Simulation summary

r²SCAN run on Ga6FeLa (space group P4/mmm, tetragonal) finished: La 5d contribution to N(EF) in states per eV per La atom = 0.34, La 4f contribution to N(EF) in states per eV per La atom = 0.17, Fe 3d contribution to N(EF) in states per eV per Fe atom = 0.48, Ga 4s contribution to N(EF) in states per eV per Ga atom = 0.053, Ga 4p contribution to N(EF) in states per eV per Ga atom = 0.22
r²SCAN run on γ-Zn11Co2 finished: Co 3d contribution to N(EF) in states per eV per Co atom = 0.96, Zn 3d contribution to N(EF) in states per eV per Zn atom = 0.005
r²SCAN run on RhIn2S4 (space group Imma, orthorhombic) finished: In 5s contribution to N(EF) in states per eV per In atom = 0.16, In 5p contribution to N(EF) in states per eV per In atom = 0.10, Rh 4d contribution to N(EF) in states per eV per Rh atom = 0.67, S 3p contribution to N(EF) in states per eV per S atom = 0.14
r²SCAN run on RhLaCa2 (space group Pnma, orthorhombic) finished: Ca 3d contribution to N(EF) in states per eV per Ca atom = 0.32, La 5d contribution to N(EF) in states per eV per La atom = 0.93, La 4f contribution to N(EF) in states per eV per La atom = 0.035, Rh 4d contribution to N(EF) in states per eV per Rh atom = 0.17